Simulation summary

At the HSE06 level, Ag₃AuC₄N₄S₄ in P1 shows a calculated E_gap of 3.26 eV.
At the HISS level, C₁₄H₂₄Si₂ in C2/m (at 2 GPa) shows a calculated E_gap of 5.86 eV.
At the HSE06 level, La₄PTe₃ in R3̄m shows a calculated E_gap of 0.00 eV.
According to HSE06, La₅Nb₂O₁₂ in C2/m (+2.25% uniaxial strain along [100], other dimensions held) has a calculated E_gap of 0.00 eV.
At the HSE06 level, Ba₂CuP₂ in Cmc2₁ (+3% shear strain between [100] and [001]) shows a calculated E_gap of 0.00 eV.
At the vdW-DF level, Zr₂W₃TiC₆ in P4mm (+2% biaxial strain in the (100) plane, other dimensions held) shows a calculated E_gap of 0.00 eV.
At the r²SCAN+D4 level, CdI2-type SiS₂ in P3̄m1 shows a calculated E_gap of 1.73 eV.
According to PBEsol+DMFT, CaRhCl₆ in R3̄ (+1.12% shear strain between [0001] and [11-20]) has a calculated E_gap of 0.00 eV.
According to r2SCAN, SnPt3Te8 in P2/m (-4.5% biaxial strain in the (010) plane) has a calculated E_gap of 0.00 eV.
According to r²SCAN+D4, CH₅NO₂ in Pc (at 1 GPa) has a calculated E_gap of 4.95 eV.
According to MN12-SX, In₂Ga₂AlSb₅ in C222 has a calculated E_gap of 0.47 eV.
According to r2SCAN, CuCr2IO6 in R3 has a calculated E_gap of 0.88 eV.
At the HSE06@PBE level, zinc-blende GaN in F4̄3m (-2.4% uniaxial strain along [110]) shows a calculated E_gap of 2.98 eV. Experimentally, unstrained GaN (zincblende, F-43m) has a band gap of 3.3 eV (low temperature).
According to HSE06, Cu₂CrSe₄ in Ama2 has a calculated E_gap of 0.00 eV.
According to optB86b-vdW, CsRuO₃ in P2₁/c (remark: not the ground state; doubtful) has a calculated E_gap of 0.00 eV.
According to AM05, Hf₃WCo₂Ge₃ in Amm2 has a calculated E_gap of 0.00 eV.